Computed values

| Compound | Case | Functional | Remark | C_Q(¹⁷O) [MHz] | Asymmetry parameter η of the electric field gradient tensor |
|---|---|---|---|---|---|
| amorphous InGaZnO4 generated with a cooling rate of 270 K/ps | O atom (neighbours Zn at 1.92 Å (which has 4 O), Zn at 1.95 Å (4 O), Zn at 1.99 Å (4 O), Zn at 2.03 Å (4 O); 3.13 Å from the defect) at an O vacancy (charge +2; the missing O was bonded to 2 In and 2 Zn; nearest metals In at 2.2 Å, In at 2.4 Å, Zn at 2.7 Å, Zn at 2.9 Å and Zn at 3.1 Å) | LAK on r2SCAN geometries | such values missed their lab check; a learned potential made the glass | 1.00 | 0.67 |